Calculated properties

At the PBE0-D3(BJ)//ωB97X-D3(BJ) level, the gas-phase reaction MoOCl4 + Si(NH2)(OSiH3)3 → MoO(NHSi(OSiH3)3)Cl3 + HCl (second reactant: a molecular model of an amino group on oxide; surface modeled: silicon oxynitride) (remark: not checked against measurements) shows an activation enthalpy ΔH‡ at 298 K for the singlet pathway from isolated reactants of 9.9 kJ mol⁻¹. At the PBE0-D3(BJ)//ωB97X-D3(BJ) level, the gas-phase reaction Hf(CH3)2Cp2 + B(OH)(OSiH3)2 → Hf(OB(OSiH3)2)(CH3)2Cp + CpH (second reactant: a molecular model of boron's hydroxyl; surface modeled: silica) (remark: not checked against measurements; part of the path wasn't followed, so the barrier may be higher) shows an activation enthalpy ΔH‡ at 298 K for the singlet pathway from isolated reactants of 74.1 kJ mol⁻¹. At the PBE0-D3(BJ)//ωB97X-D3(BJ) level, the gas-phase reaction between Zn(CH3)2 and CH3 yielding Zn(CH2)(CH3) and CH4 by abstraction (remark: the same calculation in ωB97M-V missed its lab check on activation energies) shows a ΔH‡(298 K) relative to separated reactants on the doublet surface of 36.6 kJ mol⁻¹. According to r²SCAN-D4//PBE0-D3(BJ), the gas-phase reaction SbH2(NEt2) → SbH + HNEt2 (remark: not checked against measurements; the products need a change of spin) has a ΔH‡_298K for a single step of 146.6 kJ mol⁻¹. According to ωB97M-V//ωB97X-D3(BJ), the gas-phase formation of TaClF4 and HF from TaF5 and HCl by protonolysis (remark: this method missed its lab check on activation energies; the saddle lies below the separated products) has an activation enthalpy ΔH‡ at 298 K for the singlet pathway from isolated reactants of 16.0 kJ mol⁻¹. At the ωB97M-V//PBE0-D3(BJ) level, the gas-phase reaction Nb(OEt)5 + H2O → Nb(OH)(OEt)4 + EtOH (remark: not checked against measurements; the saddle lies below the separated products; the reactants first form a complex; the barrier from the reactants' complex may be much higher) shows a ΔH^‡ at 298 K for one step, referenced to isolated reactants of -18.9 kJ mol⁻¹, a G_TS − ΣG(separated reactants) at 298 K and 1 bar, one step of 32 kJ mol⁻¹, a G_TS − ΣG(separated reactants) at 500 K and 1 bar, one step of 66 kJ mol⁻¹ and a G_TS − ΣG(separated reactants) at 700 K and 1 bar, one step of 99 kJ mol⁻¹. According to r²SCAN-D4//ωB97X-D3(BJ), the gas-phase reaction Al(CH3)3 + Si(NH2)4 → Al(CH3)2(NH2) + Si(CH3)(NH2)3 (second reactant: a molecular model of an amino group; surface modeled: silicon nitride) (remark: not checked against measurements) has an activation enthalpy ΔH‡ at 298 K for the singlet pathway from isolated reactants of 21.0 kJ mol⁻¹. At the ωB97M-V//ωB97X-D3(BJ) level, the gas-phase reaction Al(CH3CH(CH3)O)(CH3)2 + Si(NH2)4 → Al(NHSi(NH2)3)(CH3)2 + CH3CH(CH3)OH (second reactant: a molecular model of an amino group; surface modeled: silicon nitride) (remark: not checked against measurements; the saddle lies below the separated products) shows an activation enthalpy ΔH‡ at 298 K for the singlet pathway from isolated reactants of -31.5 kJ mol⁻¹. According to PW6B95-D3(BJ)//ωB97X-D3(BJ) (ωB97X-V for some structures), the gas-phase oxidative addition Ru(C6H6) + HI → RuH(C6H6)I (remark: the same calculation in ωB97M-V missed its lab check on activation energies) has a ΔH‡ (298 K, triplet path, vs. separated reactants) of -62.8 kJ mol⁻¹. According to CCSD(T)//PBE0-D3(BJ), the gas-phase reaction RuF3 + H2 → RuHF2 + HF (remark: not checked against measurements; oxidative addition wasn't searched) has a ΔH^‡ at 298 K for one step, referenced to isolated reactants of 41.9 kJ mol⁻¹. At the PBE0-D3(BJ) level, the gas-phase reaction Be(OiPr)2 → Be(OH)(OiPr) + propene (remark: not checked against measurements) shows a ΔH‡_298K for a single step of 259.3 kJ mol⁻¹ and an activation entropy ΔS‡ at T = 298 K and p = 1 bar for a single step of 4 J/(mol K). At the PW6B95-D3(BJ)//ωB97X-D3(BJ) level, the gas-phase oxidative addition CoCp(CO) + NH3 → CoH(NH2)Cp(CO) (remark: the same calculation in ωB97M-V missed its lab check on activation energies) shows an activation enthalpy ΔH‡ at 298 K for the singlet pathway from isolated reactants of 109.7 kJ mol⁻¹. According to r²SCAN-D4//ωB97X-D3(BJ), the gas-phase reaction MoOF4 + SiH(NH2)3 → MoH(O)F3 + SiF(NH2)3 (second reactant: a molecular model of a hydride on nitride; surface modeled: silicon nitride) (remark: not checked against measurements; another of the model's groups binds in the highest saddle, which may lie too low) has an activation enthalpy ΔH‡ at 298 K for the singlet pathway from isolated reactants of 10.0 kJ mol⁻¹. According to ωB97M(2)//ωB97M-V, the gas-phase reaction BiI3 + H2O → BiI2(OH) + HI (remark: not checked against measurements; the saddle lies below the separated products; the barrier from the reactants' complex may be much higher) has a ΔH^‡ at 298 K for one step, referenced to isolated reactants of 77.6 kJ mol⁻¹. At the ωB97M-V//ωB97X-D3(BJ) level, the gas-phase oxidative addition W(CO)5 + CH3OH → WH(CH3O)(CO)5 (remark: this method missed its lab check on activation energies) shows an activation enthalpy ΔH‡ at 298 K for the singlet pathway from isolated reactants of 66.5 kJ mol⁻¹. At the ωB97M-V//ωB97X-D3(BJ) level, the gas-phase reaction HN(CH3)2 + SiF(OSiH3)3 → HF + Si(OSiH3)3(N(CH3)2) (second reactant: a molecular model of a fluoride; surface modeled: silica) (remark: not checked against measurements; the saddle lies below the separated products) shows an activation enthalpy ΔH‡ at 298 K for the singlet pathway from isolated reactants of 51.1 kJ mol⁻¹.